{"formula": "a shorted capacitor of polar (Pca21) Hf0.5Zr0.5O2 (001) between N-ended TiN(111) electrodes", "case": "8 cation planes thick, ordered alloy, rock-salt TiN strained to fit the film, abrupt single-domain model, polarization counted from cubic fluorite, with 1 O removed for each outermost cation at its top interface, at the bottom electrode", "xc": "RPBE on r2SCAN+rVV10 geometries", "remark": "the same calculation in r2SCAN+rVV10 missed its lab check; an electrode reconstructed; includes any change in the interface's bonding", "switching-induced shift of the electron injection barrier (P away from minus toward the electrode) [eV]": -2.81}
{"formula": "Mo(110)/wz-Al0.67Sc0.33N(0001)/Mo(110) heterostructure under short-circuit conditions", "case": "8 cation planes thick, ordered alloy with zigzag chains of the rarer cation, bcc Mo strained to fit the film, single domain, with 1/3 F added for each outermost cation at its top interface, at the top electrode", "xc": "PBEsol on r2SCAN+rVV10 geometries", "remark": "the same calculation in r2SCAN+rVV10 missed its lab check; an interface reacted; includes any change in the interface's bonding", "switching-induced shift of the electron injection barrier (P away from minus toward the electrode) [eV]": -0.26}